Formula	Symmetry	Theory	Remark	Pugh's ductility index (B/G)	Longitudinal acoustic velocity [km/s]	Shear sound velocity [km/s]	Average speed of sound [km/s]	Debye temperature [K]	Minimum phonon thermal conductivity [W/m-K]
LaRuAs2	I4/mmm	r2SCAN	metallic, and in good metals electrons carry most of the heat	1.73	4.80	2.74	3.05	326	0.74